Computed values

According to ωB97M-V/SMD//B3LYP-D4, the reaction of HF with SiF<sub>3</sub>–OSiH<sub>3</sub> (model compound for SiO<sub>2</sub>) that cleaves the Si–O linkage in aqueous solution (1 additional explicit water molecule(s), etchant 1 mol/L, associative pathway) (remark: this method missed its lab check; a structure keeps a stray imaginary mode) has a ΔG(separated reactants → adduct Int2) at 25 °C of 21.2 kJ/mol.

According to PBE0-D3(BJ)/SMD//B3LYP-D4, the HF + H<sub>3</sub>O⁺ etching of the Si-O bond of Si(OH)<sub>3</sub>-OPO(OH)<sub>2</sub>, a cluster model of phosphosilicate glass, in water (1 M pre-complexed etchant, +3 explicit H2O, associative route) (remark: this method missed its lab check) has a ΔG(separated reactants → adduct Int2) at 25 °C of -17.1 kJ/mol.

According to ωB97M-V/SMD//B3LYP-D4, the aqueous cleavage of the Si-N bond of Si(NHSiH3)(NH2)2-NH2 (a cluster model of silicon nitride) by water (3 further explicit waters, in pure water, associative path) (remark: this method missed its lab check) has a ΔG(separated reactants → adduct Int2) at 25 °C of -4.9 kJ/mol and a relative free energy of TS2 at 25 °C (Si-N cleavage, separated reactants taken as zero) of -3.2 kJ/mol.

At the ωB97M-V/C-PCM//B3LYP-D4 level, Si–O bond rupture in SiH<sub>3</sub>-OH on reaction with HF in aqueous medium (1 M etchant, 3 more waters treated explicitly, associative channel) (remark: this method missed its lab check) shows a ΔG(separated reactants → adduct Int2) at 25 °C of 3.2 kJ/mol and a ΔG<sub>PC</sub> relative to isolated reactants (T = 25 °C) of 14.2 kJ/mol.